1. PbNiLu (space group P63mc, #186), under 2 GPa pressure: TM electronic density of states near the Fermi level (within about 0.2 eV) 0.718 states/eV per atom
2. InGaCl6 (space group C2), on the lattice of InAlCl6: r2SCAN calculated band gap 4.36 eV
3. Ir7Cd (space group Fm-3m): r2SCAN (remark: doubtful) electronic density of states near the Fermi level (within about 0.2 eV) 0.722 states/eV per atom
4. ordered Al0.5Ga0.5NbO4 (space group Cm, #8): PBEsol (remark: doubtful) electron band mass 1.42 mₑ
5. LaYAl2 (space group Fm-3m): r2SCAN (remark: doubtful) ⟨vF⟩ 5.761 10⁵ m/s
6. CuCl2, 2D sheet, +1.2% in-plane uniaxial strain perpendicular to the shortest lattice vector: LDA electronic density of states near the Fermi level (within about 0.2 eV) 1.029 states/eV per atom, maximum site-projected spin moment 0.000 μB
7. Hf3Mo2C2N3 (space group R3m): r2SCAN volume per atom 11.5 Å3/atom
8. AlAu2Pd2 (space group I4/mmm, #139): PET-OMat-S (machine-learned potential) GH 32.41 GPa, Hill-averaged Young's modulus 90.35 GPa, elastic stiffness constant C11 170.1 GPa, elastic stiffness constant C12 123.1 GPa, elastic stiffness constant C13 132.2 GPa, elastic stiffness constant C33 164.6 GPa
9. ordered NaSbTe0.5Se1.5 (space group P1, #1): HSE06 volume per atom 28.9 Å3/atom
10. SnNbS2Se2 (space group C2/m, #12): r2SCAN+rVV10 calculated band gap 0.00 eV
11. C2H6N10S2 (space group P-1, #2), ε_biax = +0.5% in the (001) plane: r2SCAN+D3(BJ) volume per atom 10.5 Å3/atom
12. Al3Mo4 (space group Fmmm, #69): PBEsol bulk modulus B 199 GPa